Simulation summary

We ran HSE06 on CrKCs2Br6 (Fm-3m) and found that its E_form is -1.66 eV atom⁻¹.